First-principles data

beta-Li3N (space group P63/mmc)
functional: r2SCAN+rVV10
E_f: -0.46 eV/atom
experiment: Li3N (P6/mmm): formation enthalpy -164 kJ/mol

rhombohedral CsGeCl3, sulfur substituting for chlorine (S_Cl)
functional: r2SCAN+rVV10, against HSE06's band edges
depth of the donor charge transition level from the CBM: 2.43 eV

NaNiF3 (space group Cmcm)
functional: r2SCAN meta-GGA
calculated minimum direct band gap: 3.42 eV

LaIrGaSnSi (space group P4/nmm)
functional: r2SCAN meta-GGA
average volume per atom: 21.2 Å³ per atom

La4Cu4O4Se3S (space group P4mm)
functional: r2SCAN meta-GGA
net magnetization: 0.00 μB/atom

SmHo2Ni2 (space group C2/m), hydrogen interstitial defect (H_i)
functional: r2SCAN meta-GGA
remark: 4f moments left out
single-atom hydrogen binding energy in the host: 0.93 eV
ΔV_rel(H_i): 3.2 Å^3
H-induced change in net cell magnetic moment (one atom added): -1.32 μB

BiCoO3 (space group P21/m), element: O, temperature: 1200, vacancies: 2
functional: PET-MAD corrected by r2SCAN+U, by classical dynamics
remark: an upper limit
log10 of the O tracer diffusion coefficient (or its upper bound) at 1200 K with 2% O vacancies, from MD with a DFT-corrected potential: -6.56 cm²/s
logarithm of the oxygen ion conductivity (or its upper limit) at 1200 K with 2% vacancies on the oxygen sublattice: -1.12 log₁₀ of S/cm

(111) surface of palladium strained by −0.3% and held at 180 °C
functional: RPBE
εd: -1.74 eV
minimum exchange energy with the second layer: 0.00 eV

TlNbO4 (space group P2/c)
functional: HSE06 hybrid DFT
calculated energy band gap: 3.56 eV

GeF2 (space group P212121)
functional: r2SCAN+rVV10
net magnetization: 0.00 μB/atom

ThCu2Si2 (space group I4/mmm)
functional: r2SCAN+rVV10
net magnetization: 0.00 μB/atom

Ce2Os (space group I4/mmm)
functional: GGA-PBE
calculated density: 12.14 g cm⁻³
formation energy with respect to competing phases: 56 meV/atom
cohesive energy per atom: 5.84 eV/atom
Fermi-level density of states: 1.56 per eV per atom